| compound | symmetry | system | theory | remark | result |
|---|---|---|---|---|---|
| Ge9Si | R3m | -1.5% (0001) biaxial strain, out-of-plane dimension fixed | PBEsol | doubtful: the gap is so narrow that the bands may be inverted | harmonic mean of the directional hole effective masses 0.057 m₀ |
| Ta2O5 | Cm | +4.5% strain along the [001] axis, no transverse cell relaxation | PBEsol | - | harmonic mean of the directional hole effective masses 2.471 m₀ |
| α-quartz SiO2 | P3221 | +1% uniaxial strain along [0001] | PW91 | doubtful | harmonic mean of the directional hole effective masses 4.032 m₀ |
| ZrSi2O6 | C2 | - | RPBE | - | harmonic mean of the directional hole effective masses 4.726 m₀ |
| BiLaLi2S4 | C2/m | - | PBEsol | doubtful | harmonic mean of the directional hole effective masses 0.480 m₀ |
| In2Tl2IClBr2 | P4mm | - | PBE | - | harmonic mean of the directional hole effective masses 0.434 m₀ |
| Ga2AlN3 | P63mc | - | PBE | - | harmonic mean of the directional hole effective masses 0.558 m₀ |
| In3Sc2YN6 | C2/m | biaxially strained by +0.5% in the (010) plane | PBEsol | doubtful | harmonic mean of the directional hole effective masses 0.675 m₀ |
| ScLaBr4Cl2 | Pm | - | SCAN | doubtful | harmonic mean of the directional hole effective masses 2.206 m₀ |
| MgKSb | P4/nmm | - | PBE | - | harmonic mean of the directional hole effective masses 0.536 m₀ |
| Sc2Se3 | R-3m | - | PBE+D3(BJ) | - | harmonic mean of the directional hole effective masses 0.681 m₀; G_Hill 23.69 GPa; Hill Young's modulus EH 59.15 GPa; elastic stiffness coefficient c11 102.5 GPa; elastic stiffness coefficient c12 25.28 GPa |
| HfO2 | P4_2/nmc | biaxially strained by -3.6% in the (100) plane | PBEsol | doubtful | harmonic mean of the directional hole effective masses 1.537 m₀ |
| Ti2Zr3Pb5O15 | R3m | - | PBE | - | harmonic mean of the directional hole effective masses 0.807 m₀ |
| Ge2SeSO6 | Pm | - | SCAN | - | harmonic mean of the directional hole effective masses 1.707 m₀ |
| MoWS4 | P-6m2 | biaxially strained by +1.5% in the (0001) plane | PBE+D3(BJ) | - | harmonic mean of the directional hole effective masses 0.619 m₀; strain energy Es 6.927 meV atom⁻¹; ⟨σ∥⟩ (tension positive) 4.153 GPa |
| cubic perovskite TiBaO3 | - | - | PBEsol | doubtful | harmonic mean of the directional hole effective masses 1.128 m₀ |